Calculated properties

RbScGaF7 in Immm / mBEEF / CBM effective mass 0.72 m0
Ba2PtNi3 in R-3m, uniaxial strain ∥ [0001]: +2% / BEEF-vdW / computed VBM–CBM gap 0.00 eV
PtLi8 in I4/mmm, -3.6% biaxial strain in the (001) plane / DFT (r2SCAN) / theoretical density 2.806 g/cm3 / mean nearest-neighbour distance 2.572 Å / shortest Pt–neighbor distance in the first coordination shell 2.603 Å
LiNbIrAl in P-42m, +1.6% equibiaxial strain in (100) / hybrid DFT (HSE06) / density of states within about 0.4 eV of the Fermi energy 0.135 states/eV per atom / strain energy 6.315 meV atom⁻¹ / average of the two in-plane principal stresses (tension taken as positive) 4.283 GPa